We ran DFT-PBE on a (11-20) slab of Ga3As2Sb [P3m1] (4.1 Å film) and found that its computed smallest direct gap is 1.581 eV.
We ran DFT (LDA) on NaTaS2O [P4/mmm] and found that its density is 5.302 g/cm³, its mean distance to the nearest neighbour is 2.346 Å, its mean distance from O to its 2 nearest neighbours is 1.915 Å and its mean distance from S to its 2 nearest neighbours is 2.410 Å.
We ran PET-OMat-S (machine-learned potential) on ordered BaSe0.75S0.25 [Pm-3m] and found that its volume is 36 Å³/atom.
We ran PBE+D3(BJ) on the Ge_N defect in Al3NP2 [P3m1] (1 in 4) and found that its net spin moment of the cell is 0.943 μB and its largest spin moment on one atom is 0.442 μB.